Computed values

With hybrid DFT (HSE06), we obtain for Zn replacing Ga (site 2 of 2) in silver gallium selenide AgGa2Se4 (#82) (substitution level 1/10) (remark: doubtful: it relaxed to a cell whose proportions differ from the given one's by over 8%) a density of states within about 0.4 eV of the Fermi level of 0.486 states/eV per atom.

With HISS, we obtain for a Ge1 Ni2 Sb1 Zr2(110) slab (#122) (thickness t = 6.3 Å) a theoretical band gap of 0.00 eV.